Calculations on the transition state for Si penetration into the Pd(111) surface (θ = 1.7 Si atoms nm⁻², between the preferred surface site and the preferred subsurface site 2.15–4.3 Å deep) with rev-vdW-DF2 (remark: the saddle leads to a state with a displaced host atom) yield a vibrational frequency of Si in the fixed host (lower of two modes across the path) of 301 cm⁻¹ and a vibrational frequency of Si in the fixed host (higher of two modes across the path) of 455 cm⁻¹.